cadmium diarsenide (CdAs2) (I4122) | r2SCAN | strong-absorption onset (α = 10 μm⁻¹) 1.854 eV | reflectance R at λ = 589 nm 43.52 % | refractive index at 589 nm 4.711 | extinction coefficient k at 589 nm 0.863 | refractive index at 193 nm 1.254 | extinction coefficient k at 193 nm 2.249